Simulation summary

- NiAl2 intermetallic [No. 71], (001) facet, t_film = 16.0 Å: r²SCAN density of states within about 0.2 eV of the Fermi level 0.438 states/eV per atom